Simulation summary

Crystal, System, Theory, Remark, Result
parallel bilayer van der Waals heterostructure of MgCl2 on ZrS2 undergoing interlayer sliding from AbC AbC to AbC BcA, "site order bottom to top, uppercase = anion, coherently strained layers", rev-vdW-DF2, not checked against measurements, in-plane lattice constant 3.650 angstrom; change in electrostatic potential difference across the slab (vacuum above minus vacuum below) -40.8 mV; switchable 2D polarisation (half the magnitude of the change in vertical dipole per unit area) 0.181 pC/m; max. interlayer shear stress τ_max leaving AbC AbC stacking order 298 MPa
bilayer of GaSe-type GaInS2 (S-Ga-In-S from the bottom) on ZrS2 sliding from AbC AbbA to AbC BccB stacking, "site order bottom to top, uppercase = anion, coherently strained layers", r2SCAN+rVV10, not checked against measurements, in-plane lattice constant 3.693 angstrom; ε_biax(ZrS2 layer) 0.45 %; biaxial strain of the GaSe-type GaInS2 (S-Ga-In-S from the bottom) layer -0.44 %; magnitude of the electrostatic potential step across a lone GaSe-type GaInS2 layer on this lattice 0.424 V; change in electrostatic potential difference across the slab (vacuum above minus vacuum below) -2.7 mV; switchable 2D polarisation (half the magnitude of the change in vertical dipole per unit area) 0.012 pC/m
a bilayer of PtSSe (S-Pt-Se from the bottom) on ZrS2 sliding from AbC AbC to AbC BcA stacking, "sites lettered from the bottom, anions in capitals, strained to a common lattice", DFT-LDA, not checked against measurements, in-plane lattice constant 3.601 angstrom; change in electrostatic potential difference across the slab (vacuum above minus vacuum below) 163.1 mV; switchable 2D polarisation (half the magnitude of the change in vertical dipole per unit area) 0.722 pC/m; sliding barrier out of AbC AbC stacking 55.33 meV per unit cell; area-normalised sliding barrier from the AbC AbC stacking 4.926 meV/Å^2; Eb for sliding from AbC BcA stacking 3.28 meV per unit cell
bilayer of boron phosphide on MoSSe (Se-Mo-S from the bottom) sliding from AbA Ba to AbA Cb stacking, "site order bottom to top, uppercase = anion, coherently strained layers", DFT-LDA, not checked against measurements, in-plane lattice constant 3.181 angstrom; change in electrostatic potential difference across the slab (vacuum above minus vacuum below) 176.8 mV; switchable 2D polarisation (half the magnitude of the change in vertical dipole per unit area) 0.783 pC/m; sliding barrier (out of AbA Cb stacking) 31.08 meV per unit cell; sliding barrier per area (out of AbA Cb stacking) 3.545 meV/Å²; sliding barrier (out of AbA Ba stacking) 0.61 meV per unit cell
a parallel bilayer of WGe2N4 sliding from AbBcBbA BcCaCcB to AbBcBbA CaAbAaC stacking, "sites lettered from the bottom, anions in capitals", rev-vdW-DF2, not checked against measurements, in-plane lattice constant held at the single-layer value 3.012 angstrom; change in electrostatic potential difference across the slab (vacuum above minus vacuum below) -218.3 mV; switchable 2D polarisation (half the magnitude of the change in vertical dipole per unit area) 0.966 pC/m; maximum interlayer shear stress 523 MPa; monolayer 2D elastic constant C11 461.5 N/m; monolayer 2D elastic constant C12 140.7 N/m
bilayer of GaSe-type In2SeTe (Se-In-In-Te from the bottom) sliding from AbbA BccB to AbbA CaaC stacking, "stacking listed bottom to top, anions in uppercase", DFT-LDA, not checked against measurements, in-plane lattice constant held at the single-layer value 4.097 angstrom; change in electrostatic potential difference across the slab (vacuum above minus vacuum below) 45.2 mV; switchable 2D polarisation (half the magnitude of the change in vertical dipole per unit area) 0.200 pC/m; sliding barrier (out of AbbA BccB stacking) 28.12 meV per unit cell; sliding barrier per area (out of AbbA BccB stacking) 1.935 meV/Å²; sliding barrier (out of AbbA CaaC stacking) 21.53 meV per unit cell
"ZrSSe(Se-Zr-S)/ZrSe2 on sliding AbC AbC → AbC BcA, ZrSSe on top and its atoms listed from the bottom", "site order bottom to top, uppercase = anion, coherently strained layers", r2SCAN+rVV10, not checked against measurements, in-plane lattice constant 3.761 angstrom; ε_biax(ZrSe2 layer) -0.80 %; ε_biax of the ZrSSe (Se-Zr-S from the bottom) layer 0.75 %; absolute vacuum-level offset across a lone ZrSSe layer on this lattice 0.086 V; change in electrostatic potential difference across the slab (vacuum above minus vacuum below) -0.3 mV; switchable 2D polarisation (half the magnitude of the change in vertical dipole per unit area) 0.001 pC/m
bilayer of SnSSe (S-Sn-Se from the bottom) sliding from AbC AbC to AbC BcA stacking, "stacking listed bottom to top, anions in uppercase", optB86b-vdW, not checked against measurements, in-plane lattice constant held at the single-layer value 3.751 angstrom; change in electrostatic potential difference across the slab (vacuum above minus vacuum below) 88.2 mV; switchable 2D polarisation (half the magnitude of the change in vertical dipole per unit area) 0.391 pC/m